Crystal & Space group & System & Method & Result \\
\hline
Cs4RbCuSb2 & R-3m & - & r²SCAN & volume 44.4 Å³ per atom \\
Hf4CN & I41md & (110) surface, 5.3 Å film & optB88-vdW & E$_{vac}$ − E$_{F}$ 3.50 eV \\
MoSi2-type Ti$_{2}$Pd & I4/mmm, no. 139 & Zr$_{\mathrm{Ti}}$ center, 1 in 18 & SOGGA & DOS within ~0.4 eV of E$_{F}$ 0.788 states/eV per atom \\
Sc$_{2}$IrAl(110) surface & P4/mmm, no. 123 & 11.6 Å film & HSE & E$_{vac}$ − E$_{F}$ 4.11 eV \\